DFT results

At the TPSS level, a neutral Ge antisite on the In site (Ge_In) (site 2 of 3) in GeIn3SbSe7 (P3m1, no. 156) (36-atom cell) shows a largest spin moment on one atom of 0.136 μB.
According to GGA-PBEsol, Cu replacing Cd (Cu_Cd) in Sc2CdS4 (I4_1/amd, no. 141) (1 in 4) has a substitution energy of 1.47 eV.